Ca2SiF8 [C2/m]
functional: DFT (PBEsol)
remark: without LO-TO splitting
highest phonon wavenumber at q = 0 (without LO–TO splitting): 810 1/cm

C16 Zr2Ni
functional: r2SCAN meta-GGA
remark: without LO-TO splitting
highest phonon wavenumber at q = 0 (without LO–TO splitting): 208 1/cm

ordered Rb2S0.5Se0.5 [P4/mmm]
functional: WC
remark: without LO-TO splitting
highest phonon wavenumber at q = 0 (without LO–TO splitting): 157 1/cm

Li2TiCl6 [R-3]
functional: SevenNet-l3i5+D3(BJ) (machine-learned potential)
remark: without LO-TO splitting
highest phonon wavenumber at q = 0 (without LO–TO splitting): 377 1/cm

AgGaSO5 [C2/c], with the lattice vectors of AgInSO5
functional: DFT (PBEsol)
remark: without LO-TO splitting
highest phonon wavenumber at q = 0 (without LO–TO splitting): 1023 1/cm

Zr2TiFe3 [R-3m]
functional: PET-OMat-S (machine-learned potential)
remark: without LO-TO splitting
highest phonon wavenumber at q = 0 (without LO–TO splitting): 331 1/cm

SnGe13 [I-4m2]
functional: DFT (PBEsol)
remark: without LO-TO splitting
highest phonon wavenumber at q = 0 (without LO–TO splitting): 280 1/cm

InGa5P4As2 [P3m1]
functional: r2SCAN meta-GGA
remark: without LO-TO splitting
highest phonon wavenumber at q = 0 (without LO–TO splitting): 380 1/cm

Zr2TiPt [P4/mmm]
functional: DFT (PBEsol)
remark: without LO-TO splitting
highest phonon wavenumber at q = 0 (without LO–TO splitting): 244 1/cm

PbGe3Si [Imm2], -1.5% uniaxial strain parallel to [010]
functional: DFT (PBEsol)
remark: without LO-TO splitting
highest phonon wavenumber at q = 0 (without LO–TO splitting): 415 1/cm

Li2TlPO4 [I-42m], -1% uniaxial strain along [100]
functional: LDA+SOC
remark: without LO-TO splitting
highest phonon wavenumber at q = 0 (without LO–TO splitting): 985 1/cm

Pb3Sn2S4Se [R3m], -1.6% biaxial strain in the (0001) plane
functional: r2SCAN meta-GGA
remark: without LO-TO splitting
highest phonon wavenumber at q = 0 (without LO–TO splitting): 239 1/cm